Calculated properties

When C₈H₁₆CuN₂O₅ [Pmmn] is calculated with hybrid DFT (HSE06), the maximum absolute site-projected moment within Cu spheres is 0.72 μ_B. We ran hybrid DFT (HSE06) on Li15Nb16O48 [R3] and found that its maximum absolute site-projected moment within O spheres is 0.11 μ_B. When szomolnokite (FeSO₄·H₂O) is calculated with hybrid DFT (HSE06), the maximum absolute site-projected moment within Fe spheres is 3.48 μ_B. We ran hybrid DFT (HSE06) on Y2BiFeO7 [Imma] and found that its maximum absolute site-projected moment within Fe spheres is 4.04 μ_B. When Fe₂GeO₅ [P1̄] is calculated with hybrid DFT (HSE06), the maximum absolute site-projected moment within Fe spheres is 4.05 μ_B and the maximum absolute site-projected moment within O spheres is 0.16 μ_B. We ran hybrid DFT (HSE06) on KCaRuCl6 [P-31c] and found that its maximum absolute site-projected moment within Ru spheres is 0.77 μ_B. When In₂VBr₆ [R3] is calculated with hybrid DFT (HSE06), the maximum absolute site-projected moment within V spheres is 2.57 μ_B. When Cs5NiAs2 [Cmcm] is calculated with hybrid DFT (HSE06), the maximum absolute site-projected moment within Ni spheres is 0.93 μ_B. When Mn₂SnO₄ [Pbam] is calculated with hybrid DFT (HSE06), the maximum absolute site-projected moment within Mn spheres is 4.20 μ_B. We ran hybrid DFT (HSE06) on Co2P2O7 [C2/c] and found that its maximum absolute site-projected moment within Co spheres is 2.60 μ_B. When CoCrV₄O₁₂ [P1] is calculated with hybrid DFT (HSE06), the maximum absolute site-projected moment within Co spheres is 2.57 μ_B, the maximum absolute site-projected moment within Cr spheres is 2.44 μ_B and the maximum absolute site-projected moment within V spheres is 0.69 μ_B. When CuTa2O6 [Immm] is calculated with hybrid DFT (HSE06), the maximum absolute site-projected moment within Cu spheres is 0.75 μ_B. We ran hybrid DFT (HSE06) on Fe5Ti3O12 [P1] and found that its maximum absolute site-projected moment within Fe spheres is 3.97 μ_B and its maximum absolute site-projected moment within O spheres is 0.12 μ_B. We ran hybrid DFT (HSE06) on Bi₂NiGaO₆ [R3] and found that its maximum absolute site-projected moment within Ni spheres is 1.72 μ_B and its maximum absolute site-projected moment within O spheres is 0.23 μ_B. When Mn3Fe(PO4)4 [Pm] is calculated with hybrid DFT (HSE06), the maximum absolute site-projected moment within Fe spheres is 4.01 μ_B and the maximum absolute site-projected moment within Mn spheres is 3.29 μ_B. We ran hybrid DFT (HSE06) on CaFeF₆ [P1̄] and found that its maximum absolute site-projected moment within Fe spheres is 3.27 μ_B and its maximum absolute site-projected moment within F spheres is 0.12 μ_B. When Ca12Co7FeO24 [P2] is calculated with hybrid DFT (HSE06), the maximum absolute site-projected moment within Fe spheres is 3.98 μ_B, the maximum absolute site-projected moment within Co spheres is 3.02 μ_B and the maximum absolute site-projected moment within O spheres is 0.16 μ_B. We ran hybrid DFT (HSE06) on orthominasragrite (VO(SO₄)·5H₂O) and found that its maximum absolute site-projected moment within V spheres is 0.72 μ_B and its maximum absolute site-projected moment within O spheres is 0.12 μ_B. When NaLiMnO₃ [C2/m] is calculated with hybrid DFT (HSE06), the maximum absolute site-projected moment within Mn spheres is 2.66 μ_B. We ran hybrid DFT (HSE06) on Y₂BiIrO₈ [Cmmm] and found that its maximum absolute site-projected moment within Ir spheres is 0.88 μ_B and its maximum absolute site-projected moment within O spheres is 0.22 μ_B. When Ba2MoF8 [C2/m] is calculated with hybrid DFT (HSE06), the maximum absolute site-projected moment within Mo spheres is 1.08 μ_B. We ran hybrid DFT (HSE06) on K₂AgFeF₆ [Fm3̄m] and found that its maximum absolute site-projected moment within Fe spheres is 4.10 μ_B. We ran hybrid DFT (HSE06) on Rb₂IrCl₂F₄ [C2/m] and found that its maximum absolute site-projected moment within Ir spheres is 0.55 μ_B. When Sr₂ScCrO₆ [C2/m] is calculated with hybrid DFT (HSE06), the maximum absolute site-projected moment within Cr spheres is 0.90 μ_B.